monoclinic hafnia (P21/c), (S_{O}–Ti_{Hf}) defect complex, S = 1/2 center of charge -1 and roughly C1 symmetry, on the O site coordinated by 3 Hf at 2.08 Å on average
functional: HSE06
net spin on all the Hf atoms: 0.02 electrons
net spin on all the O atoms: 0.08 electrons
net spin on all the S atoms: 0.01 electrons
net spin on all the Ti atoms: 0.89 electrons